First-principles data

A (110)-oriented surface of CuAl₃ (P4/mmm, tetragonal) (9.8 Å thin film) was studied in PBE (remark: doubtful: it includes the strain energy of another functional's geometry), where its surface energy equals 1.10 J/m2.

Within PET-MAD-S 1.6 (machine-learned potential), a (10-10)-oriented surface of C14 zirconium dialuminide (P6₃/mmc, hexagonal) (9.2 Å thin film) is found to have a surface energy of 1.83 J/m2.

A (001)-oriented surface of CoFe (Imma, orthorhombic) (11.9 Å thin film) was studied in MEAM (force field), where its surface energy equals 2.45 J/m2.

Within PBE, the (110) surface of Fe2NiNO (I4mm) (5.9 Å film) is found to have a surface energy of 0.84 J/m2.

Within PET-OMAD-S (machine-learned potential), the (010) surface of ZnSnPAs (Cc) (8.2 Å film) is found to have a surface energy of 0.69 J/m2.

Within LDA, a (11-20)-oriented surface of ZrMoN₂ (P-6m2, hexagonal) (4.4 Å thin film) (remark: doubtful: it includes the strain energy of another functional's geometry) is found to have a surface energy of 2.65 J/m2.

Within SevenNet-0 (machine-learned potential), a (100)-oriented surface of MoGeSi (I4mm, tetragonal) (4.9 Å thin film) is found to have a surface energy of 1.34 J/m2.

Within PBEsol, a (010)-oriented surface of ScGaN₂ (Pmc2₁, orthorhombic) (11.8 Å thin film) is found to have a surface energy of 1.76 J/m2.

The (010) surface of Ta3CN2 (Amm2) (13.8 Å film) was studied in PBE, where its surface energy equals 3.04 J/m2.

Within PET-OMat-S (machine-learned potential), a (001)-oriented surface of rocksalt lead selenide (Fm-3m, cubic) (9.3 Å thin film) is found to have a surface energy of 0.21 J/m2.

Within PBE, a (010)-oriented surface of ZrPtGe₂ (Pmn2₁, orthorhombic) (12.4 Å thin film) (remark: doubtful: it includes the strain energy of another functional's geometry) is found to have a surface energy of 1.08 J/m2.

The (11-20) surface of PbCdS2 (R-3m) (6.0 Å film) was studied in PBE+D3, where its surface energy equals 0.70 J/m2.

Within PBE, a (11-20)-oriented surface of InAlSb₂ (R3m, rhombohedral) (4.5 Å thin film) is found to have a surface energy of 0.35 J/m2.

A (010)-oriented surface of sinoite (disilicon dinitride oxide) (5.5 Å thin film) was studied in PBEsol, where its surface energy equals 2.16 J/m2.

A (101)-oriented surface of RbFe₂As₂ (I4/mmm, tetragonal) (3.6 Å thin film) was studied in PBEsol, where its surface energy equals 0.96 J/m2.

A (110)-oriented surface of Co₂ZnGe (Fm-3m, cubic) (4.0 Å thin film) was studied in MACE-MPA-0 (machine-learned potential), where its surface energy equals 1.30 J/m2.

Within PET-MAD-S 1.6 (machine-learned potential), a (11-20)-oriented surface of copper aluminum ditelluride (CuAlTe₂) (R-3m, rhombohedral) (4.0 Å thin film) is found to have a surface energy of 0.05 J/m2.

A (110)-oriented surface of gamma-TiCu (8.8 Å thin film) was studied in PBE, where its surface energy equals 1.81 J/m2.

A (010)-oriented surface of Sc₄InN₅ (Immm, orthorhombic) (9.0 Å thin film) was studied in r2SCAN, where its surface energy equals 1.25 J/m2.

Experiment gives Ti (P63/mmc) a mean surface energy of 1.7 J/m². The (0001) surface of Ti (P6/mmm) (9.3 Å film) was studied in MEAM (force field), where its surface energy equals 1.86 J/m2.

Within MACE-MPA-0 (machine-learned potential), a (100)-oriented surface of ferrous chloride (FeCl₂) (P4₂/mnm, tetragonal) (11.9 Å thin film) (remark: not the ground state) is found to have a surface energy of -0.07 J/m2.

Within PET-OMat-S (machine-learned potential), a (10-10)-oriented surface of MgCo₂ (P6₃/mmc, hexagonal) (4.1 Å thin film) is found to have a surface energy of 1.60 J/m2.

The (110) surface of WMoN2 (Pmm2) (9.1 Å film) was studied in RPBE (remark: doubtful: it includes the strain energy of another functional's geometry), where its surface energy equals 1.36 J/m2.

A (11-20)-oriented surface of CdCrSe₂ (R3m, rhombohedral) (8.3 Å thin film) was studied in PET-OMat-S (machine-learned potential), where its surface energy equals 0.29 J/m2.

A (110)-oriented surface of MnFe₂Co (P4mm, tetragonal) (5.9 Å thin film) was studied in PBEsol, where its surface energy equals 2.99 J/m2.

A (110)-oriented surface of aluminum nitride (AlN) (F-43m, cubic) (6.2 Å thin film) was studied in WC (remark: doubtful: it includes the strain energy of another functional's geometry), where its surface energy equals 2.45 J/m2.

Within LDA, a (10-10)-oriented surface of wurtzite zinc oxide (P6₃mc, hexagonal) (11.2 Å thin film) (remark: doubtful: it includes the strain energy of another functional's geometry) is found to have a surface energy of 1.11 J/m2.

Within PBEsol, a (100)-oriented surface of Li₂AgF₆ (P4₂/mnm, tetragonal) (7.1 Å thin film) is found to have a surface energy of 0.35 J/m2.

Within PBE, a (010)-oriented surface of HZO (HfZrO₄) (P2₁/m, monoclinic) (5.4 Å thin film) is found to have a surface energy of 1.58 J/m2.

Within PBEsol, a (11-20)-oriented surface of Pb₃Cd₂SeTe₄ (R-3m, rhombohedral) (4.4 Å thin film) is found to have a surface energy of 0.21 J/m2.

A (100)-oriented surface of zirconium silicon selenide (ZrSiSe) (P4/nmm, tetragonal) (9.0 Å thin film) was studied in MACE-MPA-0 (machine-learned potential), where its surface energy equals 1.35 J/m2.

Within PBE, a (11-20)-oriented surface of ErTlSeTe (R3m, rhombohedral) (4.3 Å thin film) is found to have a surface energy of 0.29 J/m2.